DFT results

orthorhombic AlLiTeSe (space group Pna2<sub>1</sub>, orthorhombic) / HSE06+D3 / total magnetic moment per atom: 0.00 μB per atom
AgNb3O8 (space group Ibam) / r²SCAN / shear modulus G: 53 GPa / Young's modulus (Y): 145 GPa
hexagonal Sn<sub>4</sub>Ir<sub>7</sub>B<sub>3</sub> (space group P6<sub>3</sub>/m, hexagonal), (11-20) face / r²SCAN / surface energy γ: 1.52 J m⁻²
monoclinic TaScO<sub>4</sub> (space group P2<sub>1</sub>/c, monoclinic) / HSE / formation energy: -3.32 eV/atom
orthorhombic SnCaSr (space group Pnma, orthorhombic) / HSE / calculated band gap: 0.67 eV
orthorhombic TlFeO3 (space group #62) / HSE / formation energy: -1.12 eV/atom
Mg4ThTi5O16 (space group Cm), (001) surface / r²SCAN (remark: may be polar) / surface energy γ: 0.90 J m⁻²
Ruddlesden-Popper SnBa<sub>2</sub>O<sub>4</sub> (space group I4/mmm, tetragonal) / r²SCAN (on a learned potential's structures, which DFT didn't relax again where its forces were small, with any size correction from that potential's own relaxations) / activation energy for oxygen migration by the vacancy mechanism along the most favourable path: 0.52 eV
rhombohedral Co<sub>7</sub>Mn<sub>2</sub>Er<sub>3</sub> (space group R-3m, rhombohedral), (0001) face / r²SCAN / surface energy γ: 1.84 J m⁻²
rhombohedral BaCs<sub>4</sub>Cl<sub>6</sub> (space group R-3c, rhombohedral) / HSE / calculated direct band gap: 6.39 eV
triclinic Ru<sub>15</sub>SnY<sub>16</sub>O<sub>48</sub> (space group P-1, triclinic) / r²SCAN (remark: the magnetic order is undecided) / total magnetic moment per atom: 0.17 μB per atom
hexagonal ZnCd<sub>4</sub>S<sub>5</sub> (space group P6<sub>3</sub>mc, hexagonal) / DD-r²SCANH with spin-orbit coupling / calculated band gap: 2.77 eV